First-principles data

We ran LDA on the (100) surface of PbBiO2F (P21/m) (12.3 Å film) (remark: doubtful: it includes the strain energy of another functional's geometry) and found that its surface energy σ is 0.40 J m-2.
When MgRuO$_4$ (001) (P2/c) (12.6 Å film) is calculated with HSE03 (remark: doubtful: it includes the strain energy of another functional's geometry), the surface energy σ is 0.67 J m-2.
We ran LDA on MgCdS$_2$ (010) (Pmc2$_1$) (14.1 Å film) (remark: doubtful: it includes the strain energy of another functional's geometry) and found that its surface energy σ is 0.52 J m-2.
When the (11-20) surface of LaYS2 (R-3m) (7.9 Å film) is calculated with rev-vdW-DF2 (remark: doubtful: it includes the strain energy of another functional's geometry), the surface energy σ is 1.26 J m-2.
We ran r2SCAN on Sr$_2$OsH$_6$ (110) (Fm$\bar{3}$m) (5.3 Å film) and found that its surface energy σ is 0.75 J m-2.
We ran PBEsol on SrAg$_5$In (100) (I$\bar{4}$m2) (7.2 Å film) and found that its surface energy σ is 0.93 J m-2.
When the (11-20) surface of YHfP2 (R-3m) (5.7 Å film) is calculated with WC (remark: doubtful: it includes the strain energy of another functional's geometry), the surface energy σ is 1.79 J m-2.
We ran PBEsol on Gd$_2$Au$_2$Sn (100) (P4/mbm) (3.9 Å film) and found that its surface energy σ is 1.20 J m-2.